Calculated properties

Crystal & Symmetry & System & Functional & Remark & Ionization energy [eV] \\
\hline
ScInN2 & P4/mmm & (110) surface, 4.5 Å film & PBE & - & 3.64 \\
SiS2 & No. 137 & 2D form, thickness of 4 layers & RPBE+D3 & - & 5.54 \\
SnGeSeTe & No. 11 & 2D form, layer number N = 1 & rev-vdW-DF2 & doubtful & 4.35 \\
Ge2CO2 & No. 119 & 2D form, thickness of 5 layers & r2SCAN+D3(BJ) & - & 7.74 \\